{"formula": "amorphous InGaZnO4 generated with a cooling rate of 270 K/ps", "case": "Ga atom (bonded to 4 O; 3.79 Å from the defect) at interstitial H (charge -1; as H on metal; nearest metals In at 1.9 Å, In at 1.9 Å, Zn at 2.9 Å, Ga at 3.1 Å and Zn at 3.7 Å)", "xc": "LAK on r²SCAN geometries", "remark": "such values missed their lab check; a learned potential made the glass; usually not the lowest form at this charge", "quadrupole coupling C_Q of ⁷¹Ga [MHz]": 35.9}